Calculated properties

Compound  Symmetry  Case  Functional  Remark  Result
Au3In4  C2/m, no. 12  neutral vacancy on the gold sublattice (V_Au) (next to 1 Au and 7 In), in the gold-rich limit, using a cell of 28 atoms  r2SCAN+SOC  doubtful: it includes the strain energy of another functional's geometry  formation energy 1.33 eV
Ag  -  substitutional indium atom (In_Ag), 1/27 substitution  DFT (r2SCAN)  -  lattice constant a 4.118 Å; mean distance from the doped site to its 12 nearest neighbours 2.930 Å; change in volume per atom 1.073 %
NaCl-type KBr  -  sodium-for-potassium substitution (Na_K), 1/16 substitution  hybrid DFT (HSE06)  -  substitution energy 0.52 eV
Zr2PdH2  I4/mmm, no. 139  (100) facet, 4.7 Å slab  DFT (r2SCAN)  -  density of states within about 0.2 eV of the Fermi level 0.668 states/eV per atom
In2Ga2PSb3  P3m1, no. 156  -  hybrid DFT (HSE06)  -  calculated gap between filled and empty levels 0.095 eV
AgCu2Zn3  P4/mmm, no. 123  (110) facet, 6.0 Å slab  DFT-PBEsol  doubtful  density of states within about 0.2 eV of the Fermi level 0.326 states/eV per atom
CaMo2O4  Imma, no. 74  -  rev-vdW-DF2  -  largest spin moment on one atom 1.696 μB
IrCo6Ni5  Cmmm, no. 65  neutral vacancy on the nickel sublattice (V_Ni) (site 3 of 3), 36-atom supercell  N12  -  density of states within about 0.4 eV of the Fermi level 1.337 states/eV per atom; spin polarisation near the Fermi level -55.21 %; net spin moment of the cell 39.92 μB; largest spin moment on one atom 1.664 μB